First-principles data

Formula & Case & Functional & Remark & Equilibrium defect charge for any Fermi-level position within the band gap of monolayer WSe$_2$ [e] \\
\hline
an O vacancy with 2 La in place of 2 Hf beside it near the interface of amorphous HfO2 on monolayer WSe2 & 2.0 Å into the amorphous HfO2 from interface 1 & r²SCAN+rVV10 & one site in one model; shallow levels aren't counted & 0.00 \\